Calculations on the reaction O-H* + Ru(tmm)(CO)3 → O-Ru(CO)3(tmm·H)* (Ru(tmm)(CO)3 = tricarbonyl(trimethylenemethane)ruthenium) at a full inhibitor layer of (dimethylamino)dimethyl(octyl)silane (bound by SiMe2(nOct)(NMe2) + H* → SiC10H23* + C2H7N; 2.8 per nm²), less one molecule per cell, on a-SiO₂ (4.1 OH/nm²) (1.45 nm² cell) with r2SCAN+rVV10 (remark: one patch of a glass that a learned potential made; the reference layer relaxed to a lower form; the slab has a lower form) yield a d_TS(H–C), reacting atoms of 1.17 Å, a d_TS(Ru–O), reacting atoms of 3.11 Å, a d_TS(O–H), reacting atoms of 1.71 Å and a d_TS(Ru–C), reacting atoms of 2.59 Å.